First-principles data

Formula; System; Functional; Remark; Result
a-In–Ga–Zn–O with cation ratio In:Ga:Zn = 3:2:1; mean spectrum of 64 random O atoms, defect-free, 1 eV broadening, energy scale calibrated to ZnO's measured peak; r²SCAN with half a core hole; "not checked against measurements; a learned potential made the glass"; "oxygen K-edge photoabsorption cross section at peak 1 of 2 0.88 Mb; O K-edge XANES peak height (absolute cross section, 2nd of 2 peaks) 0.90 Mb"
gallium zinc oxide (amorphous, 1 Ga per 5 Zn); O atom (neighbours Zn at 1.88 Å (which has 4 O), Zn at 1.90 Å (4 O), Ga at 1.98 Å (5 O)), defect-free, quenched sample 6, 1 eV broadening, energy scale calibrated to ZnO's measured peak; LAK with a full core hole on r²SCAN geometries; "not checked against measurements; a learned potential made the glass"; "oxygen K-edge photoabsorption cross section at peak 1 of 3 0.77 Mb; O K-edge XANES peak height (absolute cross section, 2nd of 3 peaks) 0.94 Mb; O K-edge absorption cross section at the 3rd of 3 peaks 0.37 Mb"
a-In–Ga–Zn–O with cation ratio In:Ga:Zn = 2:3:1; O atom (neighbours Ga at 1.84 Å (which has 5 O), Zn at 1.97 Å (4 O), In at 2.06 Å (5 O)), defect-free, quenched sample 8, 1 eV broadening, energy scale calibrated to ZnO's measured peak; LAK with a full core hole on r²SCAN geometries; "not checked against measurements; a learned potential made the glass"; "oxygen K-edge photoabsorption cross section at peak 1 of 3 1.06 Mb; O K-edge XANES peak height (absolute cross section, 2nd of 3 peaks) 0.40 Mb; O K-edge absorption cross section at the 3rd of 3 peaks 0.44 Mb"
amorphous In-Ga-Zn oxide (In:Ga:Zn = 4:1:1); "O atom (neighbours Ga at 1.82 Å (which has 4 O), In at 2.08 Å (5 O), In at 2.11 Å (4 O); 2.57 Å from the defect) at an O vacancy (charge 0; the missing O was bonded to 2 In and 1 Ga; nearest metals In at 1.3 Å, In at 1.9 Å, Ga at 2.6 Å, Zn at 3.1 Å and In at 3.9 Å), 1 eV broadening, energy scale calibrated to ZnO's measured peak"; r²SCAN with half a core hole; "not checked against measurements; a learned potential made the glass"; "oxygen K-edge photoabsorption cross section at peak 1 of 3 0.68 Mb; O K-edge XANES peak height (absolute cross section, 2nd of 3 peaks) 0.99 Mb; O K-edge absorption cross section at the 3rd of 3 peaks 1.13 Mb"
InGaZnO4 quenched into the amorphous state at 3 K ps⁻¹; "O atom (of a hydroxyl; neighbours Ga at 1.84 Å (which has 4 O), Zn at 2.02 Å (5 O); H at 0.983 Å; 0.98 Å from the defect) at interstitial H (charge +1; as a hydroxyl; nearest metals Ga at 2.4 Å, Zn at 2.5 Å, In at 2.9 Å, Zn at 3.0 Å and Ga at 3.3 Å), 1 eV broadening, energy scale calibrated to ZnO's measured peak"; LAK with a full core hole on r²SCAN geometries; "not checked against measurements; a learned potential made the glass"; "oxygen K-edge photoabsorption cross section at peak 1 of 2 1.36 Mb; O K-edge XANES peak height (absolute cross section, 2nd of 2 peaks) 0.50 Mb"
indium gallium oxide (amorphous, 1 In per 5 Ga); O atom (neighbours Ga at 1.88 Å (which has 4 O), Ga at 1.98 Å (5 O), Ga at 2.18 Å (5 O)), defect-free, quenched sample 4, 1 eV broadening, energy scale calibrated to ZnO's measured peak; LAK with a full core hole on r²SCAN geometries; "not checked against measurements; a learned potential made the glass"; "oxygen K-edge photoabsorption cross section at peak 1 of 3 1.17 Mb; O K-edge XANES peak height (absolute cross section, 2nd of 3 peaks) 1.15 Mb; O K-edge absorption cross section at the 3rd of 3 peaks 0.77 Mb"
amorphous form of Ga2O3; O atom (neighbours Ga at 1.82 Å (which has 4 O), Ga at 1.91 Å (4 O), Ga at 2.00 Å (5 O)), defect-free, quenched sample 5, 1 eV broadening, energy scale calibrated to ZnO's measured peak; r²SCAN with half a core hole; "not checked against measurements; a learned potential made the glass"; "oxygen K-edge photoabsorption cross section at peak 1 of 3 1.07 Mb; O K-edge XANES peak height (absolute cross section, 2nd of 3 peaks) 1.10 Mb; O K-edge absorption cross section at the 3rd of 3 peaks 0.82 Mb"
indium zinc oxide (amorphous, 1 In per 2 Zn); O atom (neighbours Zn at 2.05 Å (which has 4 O), In at 2.19 Å (5 O), In at 2.22 Å (6 O), In at 2.30 Å (5 O), Zn at 2.33 Å (5 O)), defect-free, quenched sample 1, 1 eV broadening, energy scale calibrated to ZnO's measured peak; r²SCAN with a full core hole; "not checked against measurements; a learned potential made the glass"; "oxygen K-edge photoabsorption cross section at peak 1 of 3 1.15 Mb; O K-edge XANES peak height (absolute cross section, 2nd of 3 peaks) 0.69 Mb; O K-edge absorption cross section at the 3rd of 3 peaks 0.62 Mb"
gallium zinc oxide (amorphous, 5 Ga per 1 Zn); "O atom (neighbours Ga at 1.77 Å (which has 4 O), Ga at 1.78 Å (4 O); 2.84 Å from the defect) at an O vacancy (charge +2; the missing O was bonded to 3 Ga; nearest metals Ga at 2.2 Å, Ga at 2.4 Å, Ga at 2.5 Å, Ga at 2.5 Å and Ga at 2.8 Å), 1 eV broadening, energy scale calibrated to ZnO's measured peak"; LAK with a full core hole on r²SCAN geometries; "not checked against measurements; a learned potential made the glass; includes a lasting rearrangement of the glass"; "oxygen K-edge photoabsorption cross section at peak 1 of 5 0.93 Mb; O K-edge XANES peak height (absolute cross section, 2nd of 5 peaks) 1.00 Mb; O K-edge absorption cross section at the 3rd of 5 peaks 0.45 Mb; O K-edge NEXAFS peak height (absolute cross section, 4th of 5 peaks) 0.44 Mb; O K-edge NEXAFS peak height (absolute cross section, 5th of 5 peaks) 0.37 Mb"
gallium zinc oxide (amorphous, 1 Ga per 2 Zn); "O atom (neighbours Ga at 1.85 Å (which has 4 O), Ga at 1.92 Å (4 O), Zn at 1.96 Å (4 O); 2.76 Å from the defect) at an O vacancy (charge 0; the missing O was bonded to 2 Ga and 1 Zn; nearest metals Zn at 1.5 Å, Ga at 1.9 Å, Ga at 2.4 Å, Zn at 3.2 Å and Zn at 3.4 Å), 1 eV broadening, energy scale calibrated to ZnO's measured peak"; r²SCAN with a full core hole; "not checked against measurements; a learned potential made the glass"; "oxygen K-edge photoabsorption cross section at peak 1 of 3 1.14 Mb; O K-edge XANES peak height (absolute cross section, 2nd of 3 peaks) 0.84 Mb; O K-edge absorption cross section at the 3rd of 3 peaks 0.48 Mb"
gallium zinc oxide (amorphous, 1 Ga per 1 Zn); O atom (neighbours Ga at 1.82 Å (which has 4 O), Ga at 1.93 Å (5 O), Zn at 1.97 Å (4 O)), defect-free, quenched sample 6, 1 eV broadening, energy scale calibrated to ZnO's measured peak; r²SCAN with half a core hole; "not checked against measurements; a learned potential made the glass"; "oxygen K-edge photoabsorption cross section at peak 1 of 3 0.98 Mb; O K-edge XANES peak height (absolute cross section, 2nd of 3 peaks) 1.02 Mb; O K-edge absorption cross section at the 3rd of 3 peaks 0.67 Mb"
amorphous Ga-Zn oxide (Ga:Zn = 2:1); "O atom (neighbours Ga at 1.87 Å (which has 4 O), Ga at 1.87 Å (4 O), Ga at 2.07 Å (3 O); 3.14 Å from the defect) at an O vacancy (charge 0; the missing O was bonded to 3 Ga; nearest metals Ga at 1.4 Å, Ga at 1.5 Å, Ga at 2.8 Å, Ga at 3.4 Å and Ga at 3.6 Å), 1 eV broadening, energy scale calibrated to ZnO's measured peak"; LAK with a full core hole on r²SCAN geometries; "not checked against measurements; a learned potential made the glass; includes a lasting rearrangement of the glass"; X-ray absorption cross section at the single peak of the oxygen K edge 1.29 Mb
indium gallium oxide (amorphous, 1 In per 2 Ga); "O atom (neighbours Ga at 1.86 Å (which has 4 O), Ga at 1.86 Å (4 O), In at 2.19 Å (5 O); 3.72 Å from the defect) at an O vacancy (charge 0; the missing O was bonded to 1 In and 2 Ga; nearest metals Ga at 1.6 Å, In at 1.7 Å, Ga at 1.9 Å, Ga at 3.0 Å and Ga at 3.4 Å), 1 eV broadening, energy scale calibrated to ZnO's measured peak"; r²SCAN with a full core hole; "not checked against measurements; a learned potential made the glass"; "oxygen K-edge photoabsorption cross section at peak 1 of 4 1.09 Mb; O K-edge XANES peak height (absolute cross section, 2nd of 4 peaks) 1.00 Mb; O K-edge absorption cross section at the 3rd of 4 peaks 0.45 Mb; O K-edge NEXAFS peak height (absolute cross section, 4th of 4 peaks) 0.47 Mb"
amorphous In-Ga oxide (In:Ga = 2:1); O atom (neighbours Ga at 1.84 Å (which has 5 O), In at 2.06 Å (7 O), In at 2.13 Å (6 O)), defect-free, quenched sample 2, 1 eV broadening, energy scale calibrated to ZnO's measured peak; LAK with a full core hole on r²SCAN geometries; "not checked against measurements; a learned potential made the glass"; "oxygen K-edge photoabsorption cross section at peak 1 of 5 0.85 Mb; O K-edge XANES peak height (absolute cross section, 2nd of 5 peaks) 0.73 Mb; O K-edge absorption cross section at the 3rd of 5 peaks 0.66 Mb; O K-edge NEXAFS peak height (absolute cross section, 4th of 5 peaks) 0.68 Mb; O K-edge NEXAFS peak height (absolute cross section, 5th of 5 peaks) 0.45 Mb"
amorphous In-Ga-Zn oxide (In:Ga:Zn = 1:3:2); "O atom (of a hydroxyl; neighbours Ga at 1.91 Å (which has 4 O), Zn at 2.02 Å (4 O), In at 2.53 Å (5 O); H at 0.975 Å; 0.98 Å from the defect) at interstitial H (charge +1; as a hydroxyl; nearest metals Ga at 2.4 Å, Zn at 2.5 Å, Ga at 2.9 Å, In at 3.0 Å and In at 3.0 Å), 1 eV broadening, energy scale calibrated to ZnO's measured peak"; LAK with a full core hole on r²SCAN geometries; "not checked against measurements; a learned potential made the glass"; X-ray absorption cross section at the single peak of the oxygen K edge 1.63 Mb
indium gallium oxide (amorphous, 1 In per 1 Ga); "O atom (neighbours Ga at 1.85 Å (which has 4 O), Ga at 1.88 Å (5 O), In at 2.21 Å (5 O); 3.9 Å from the defect) at an O vacancy (charge +2; the missing O was bonded to 2 In and 1 Ga; nearest metals In at 2.1 Å, In at 2.7 Å, Ga at 3.0 Å, Ga at 3.0 Å and Ga at 3.2 Å), 1 eV broadening, energy scale calibrated to ZnO's measured peak"; r²SCAN with a full core hole; "not checked against measurements; a learned potential made the glass; includes a lasting rearrangement of the glass"; "oxygen K-edge photoabsorption cross section at peak 1 of 2 1.07 Mb; O K-edge XANES peak height (absolute cross section, 2nd of 2 peaks) 0.93 Mb"